Computed values

[HSE06] trigonal Nb3CrAl2C2 (space group P3m1): elastic tensor component C33 = 306.9 GPa, elastic tensor component C44 = 158.6 GPa, Poisson's ratio (Hill) = 0.235, isotropic aggregate VP = 7.510 km/s, vt (polycrystal) = 4.422 km/s, ΘD (elastic) = 613.1 K
[r²SCAN] rhombohedral LaCrH6 (space group R-3m) (remark: not the ground state): elastic tensor component C33 = 72.45 GPa, elastic tensor component C44 = 29.27 GPa, maximum site-projected spin moment = 2.153 μB, Poisson's ratio (Hill) = 0.250, isotropic aggregate VP = 5.032 km/s, vt (polycrystal) = 2.906 km/s
[GGA-PBEsol] Nb3Ta2Mo2 (space group R-3m), on the lattice of Nb3Ru2Mo2: elastic tensor component C33 = 376.1 GPa, elastic tensor component C44 = 102.5 GPa, Poisson's ratio (Hill) = 0.373, isotropic aggregate VP = 5.569 km/s, vt (polycrystal) = 2.502 km/s, ΘD (elastic) = 336.4 K
[GGA-PBEsol] BeAg2PbS4 (space group I-42m): elastic tensor component C33 = 89.50 GPa, elastic tensor component C44 = 26.04 GPa, Poisson's ratio (Hill) = 0.380, isotropic aggregate VP = 4.022 km/s, vt (polycrystal) = 1.770 km/s, ΘD (elastic) = 214.8 K
[r²SCAN] RbAlBiH (space group P3m1): elastic tensor component C33 = 29.18 GPa, elastic tensor component C44 = 14.62 GPa, Poisson's ratio (Hill) = 0.232, isotropic aggregate VP = 3.125 km/s, vt (polycrystal) = 1.847 km/s, ΘD (elastic) = 200.2 K
[HSE06] tetragonal CuGaBr4 (space group I-4): elastic tensor component C33 = 8.86 GPa, elastic tensor component C44 = 7.43 GPa, Poisson's ratio (Hill) = 0.128, isotropic aggregate VP = 1.751 km/s, vt (polycrystal) = 1.144 km/s, ΘD (elastic) = 116.3 K
[HSE06] Sr2RhPt3Si4 (space group P-4m2): elastic tensor component C33 = 193.1 GPa, elastic tensor component C44 = 79.59 GPa, Poisson's ratio (Hill) = 0.285, isotropic aggregate VP = 4.876 km/s, vt (polycrystal) = 2.672 km/s, ΘD (elastic) = 339.5 K
[r²SCAN] trigonal Ti6C (space group P-31m): elastic tensor component C33 = 249.7 GPa, elastic tensor component C44 = 71.65 GPa, Poisson's ratio (Hill) = 0.256, isotropic aggregate VP = 7.214 km/s, vt (polycrystal) = 4.130 km/s, ΘD (elastic) = 544.3 K
[GGA-PBEsol] tetragonal MoCo2Ni (space group P4/mmm): elastic tensor component C33 = 410.9 GPa, elastic tensor component C44 = 165.2 GPa, Poisson's ratio (Hill) = 0.293, isotropic aggregate VP = 6.740 km/s, vt (polycrystal) = 3.644 km/s, ΘD (elastic) = 541.0 K
[r²SCAN] Ta4Sb2AsP (space group P-3m1): elastic tensor component C33 = 192.2 GPa, elastic tensor component C44 = 107.8 GPa, Poisson's ratio (Hill) = 0.384
[HSE12s] tetragonal PtAgIr6 (space group P4/mmm): elastic tensor component C33 = 483.4 GPa, elastic tensor component C44 = 156.0 GPa, Poisson's ratio (Hill) = 0.313, isotropic aggregate VP = 4.957 km/s, vt (polycrystal) = 2.588 km/s, ΘD (elastic) = 354.6 K
[GGA-PBEsol] tetragonal LaAgGa2Al (space group I-4m2): elastic tensor component C33 = 153.1 GPa, elastic tensor component C44 = 64.44 GPa, Poisson's ratio (Hill) = 0.243, isotropic aggregate VP = 4.795 km/s, vt (polycrystal) = 2.793 km/s, ΘD (elastic) = 340.5 K